With r2SCAN, we obtain for N bound to a monovacancy in hexagonal Os [P63/mmc] (N adjacent to 3 Os) (remark: not checked against measurements) a binding energy E_b between the vacancy and the N interstitial (zero-point vibrations omitted, positive if binding is favourable) of 2.19 eV and an interstitial N–vacancy binding energy including zero-point energy (positive = attractive) of 2.24 eV.
Calculations on the V_Ti–N complex in hexagonal Ti2AlC [P63/mmc] (N adjacent to 2 Al and 2 Ti, one Al_Ti antisite formed by Al vacating its own site) with r2SCAN (remark: not checked against measurements; the lone vacancy reconstructs, with one Al atom moved from its own site to a site of Ti) yield a binding energy E_b between the vacancy and the N interstitial (zero-point vibrations omitted, positive if binding is favourable) of 0.17 eV and an interstitial N–vacancy binding energy including zero-point energy (positive = attractive) of 0.19 eV.